| Crystal | System | Functional | Remark | Result |
|---|---|---|---|---|
| Ni/Si-terminated NiSi(010) with one Si atom in the outermost plane replaced by Al | axes b < a < c | r²SCAN+rVV10 on rescaled rev-vdW-DF2 geometries | the same calculation in rev-vdW-DF2 missed its lab check on pure metals | reaction energy ΔE for host + Al(s) → Al-substituted host + Si(s) -0.21 eV; energy of segregation from the corresponding site 5.0 Å deep to this site (negative if favorable) -0.21 eV |
| bare Ge(001)-(2×1) surface, biaxial strain −1.5% | reaction Si2H6(g) → SiH3* + SiH3* (dissociative adsorption; the two halves go to the two atoms of one dimer) at whichever two nearby dimer atoms give the lowest path (bare Ge and bare Ge), 2.48 nm² cell | r²SCAN+rVV10 | - | distance between Si and Ge at the transition state, the shorter of two bonds the reaction forms 2.54 Å; distance between Si and Ge at the transition state, the longer of two bonds the reaction forms 2.56 Å; TS bond length of the Si–Si bond that is cleaved 2.59 Å; lower limit of the transition-state imaginary frequency 224 cm^-1 |
| Si(110), with one H on each top Si atom, after replacing 9.6 H per nm² by Br | 1.25 nm² cell | r²SCAN+rVV10 | a rebuilt layer, which a real surface needn't reach | number of cleaved back bonds in the supercell 3 |
| beta-gallia | C<sub>O</sub> center, in its lowest form at each charge | r²SCAN | not checked against measurements | lowest diagonal component of the elastic dipole tensor in its principal axes, for charge state +4 and a Fermi level at the valence band edge (positive if it swells the crystal) 4.2 eV; middle principal elastic dipole moment at charge +4, Fermi level at VBM (sign convention: positive expands the crystal) 11.1 eV; highest elastic dipole principal value for the defect with charge +4, Fermi level at the top of the valence band (expansion positive) 17.0 eV |
| N/Mo(110) | the most weakly bound atom of an adsorbed layer of 5.3 N atoms/nm² (3 per cell), with the others left on the surface, most stable site | rev-vdW-DF2 | - | lowest of the three N normal-mode frequencies in a rigid host 339 cm^-1; N vibrational frequency (second highest of three modes, frozen lattice) 487 cm^-1; vibrational wavenumber of N in the frozen host (highest of its three modes) 574 cm^-1 |
| gaseous TaH2⁻ | triplet, anion of: tantalum dihydride | r²SCAN-D4//ωB97X-D3(BJ) | a ground state's spin is unsure | electronic spin-state splitting E<sub>quintet</sub> − E<sub>triplet</sub> -0.20 eV |
| 2H-WS2 (P63/mmc) with Nb on 2% of the W sites (3.7×10²⁰ cm⁻³) | bulk layered crystal, periodic array of neutral dopants, at the undoped r2SCAN+rVV10 lattice | r²SCAN+rVV10 | not checked against measurements | average relative change in lattice parameter for an unconstrained cell -0.046 %; fractional change in the c lattice constant if the supercell were relaxed -0.454 %; basal-plane strain upon cell relaxation 0.158 %; linear lattice strain per unit dopant concentration -1.26 Å³; theoretical bandgap shift caused solely by the dopants' lattice strain -0.026 eV |
| bare TiN(100) | reaction MoO2Cl2 → MoO2Cl* + Cl* at a full inhibitor layer of hexamethyldisilazane (bound by SiMe3(NHSiMe3) → Si2C6H18N* + ½ H2; 1.7 per nm²), less one molecule per cell,, 1.78 nm² cell | optB88-vdW//r²SCAN+rVV10 | not checked against measurements; its electronic state is in doubt | TS energy relative to separated reactants -3.83 eV; transition-state energy relative to the adsorbed state 0.75 eV; shift of the transition-state energy by the inhibitor, inhibited less uninhibited surface, each at its best site -0.34 eV; reaction energy from the separated reactants to the adsorbed products -4.16 eV |
| clean Cu(111) | reaction CH3O3S* → CH3O2S* + O* at a full inhibitor layer of methanesulfonic acid (bound by MeSO3H → CH3SO3* + ½ H2; 5.4 per nm²), 1.48 nm² cell | r²SCAN+rVV10 | this method missed its lab check on layers' densities and losses; other bonds change too; the initial surface has a lower form; the products may lie far above their lowest places | ΔE<sub>r</sub> (products adsorbed on the surface) 0.70 eV |
| amorphous Ga-Zn mixed oxide with a molar Ga-to-Zn ratio of 5:1 | Ga atom (bonded to 5 O at 1.87 to 1.99 Å), defect-free, quenched sample 2 | r²SCAN with semicore states | such values missed their lab check; a learned potential made the glass | C_Q(⁷¹Ga) -14.1 MHz |
| vapor-phase BCl<sub>3</sub> addition to MoO<sub>2</sub>Br<sub>2</sub> producing MoO(BCl<sub>2</sub>O)Br<sub>2</sub>Cl | - | PW6B95-D3(BJ)//ωB97X-D3(BJ) | not checked against measurements | enthalpy change from reactants to products at 298 K -49.3 kJ mol⁻¹ |
| surface reaction RhH(CO)<sub>4</sub>_ads → RhH(CO)<sub>3</sub>_ads + CO_ads over Rh(111) | - | non-spin-polarized r²SCAN+rVV10//rev-vdW-DF2 in VASP | the same calculation in rev-vdW-DF2 missed its lab check; these minima needn't be the lowest | ΔE‡_fwd relative to the local minimum adjoining the TS on the reactant side 0.017 eV; reverse barrier from the local minimum just after the transition state 0.386 eV |